With r2SCAN+U, we obtain for SrCrF4 [No. 140] an E_f of -3.5 eV per atom. With r2SCAN+rVV10, harmonic, we obtain for AgCu2SbTe4 [No. 121] a r2SCAN+vdW rms vibrational amplitude of Sb per Cartesian direction at 298 K of 0.1198 angstrom.